[DFT (r2SCAN)] hexagonal trisilicon tetranitride (Si3N4) (P6_3/m), structure type: β-Si3N4, uniaxial loading ⊥ (0001), zero lateral strain: interatomic distance of the most elongated Si-N neighbor pair at 0% strain in tension = 1.735 angstrom, interatomic distance of the most elongated Si-N neighbor pair at 1.2% strain in tension = 1.746 angstrom, interatomic distance of the most elongated Si-N neighbor pair at 3% strain in tension = 1.763 angstrom, interatomic distance of the most elongated Si-N neighbor pair at 6% strain in tension = 1.792 angstrom, interatomic distance of the most elongated Si-N neighbor pair at 9% strain in tension = 1.825 angstrom, interatomic distance of the most elongated Si-N neighbor pair at 12% strain in tension = 1.858 angstrom